DFT results

compound & case & method & remark & Arrhenius activation energy for reaction from the adsorbed state (250 °C) [eV] & log10 of the pre-exponential factor for the reaction from the adsorbed state in s⁻¹ at 250 °C & log k (base 10, k in s⁻¹) for the surface reaction from the adsorbed state at 250 °C & log10 of the rate constant of the reverse reaction in s⁻¹ at 250 °C & log10 of the reactive uptake coefficient at 250 °C \\
\hline
amorphous SiO$_{2}$ with 4.1×10¹⁴ OH/cm² & reaction O-H* + Hf(NEtMe)4 → O-Hf(NEtMe)3* + HNEtMe (Hf(NEtMe)4 = tetrakis(ethylmethylamido)hafnium) at a full inhibitor layer of (dimethylamino)trimethylsilane (bound by SiMe3(NMe2) + H* → SiC3H9* + C2H7N; 2.8 per nm²), 1.45 nm² supercell, gas pressure 10 Pa & transition-state theory on r2SCAN+rVV10 & not checked against measurements; an unconfirmed saddle; one patch of a glass that a learned potential made; the slab has a lower form; with estimated vibrations & 1.83 & 8.7 & -8.9 & 7.3 & -23.3 \\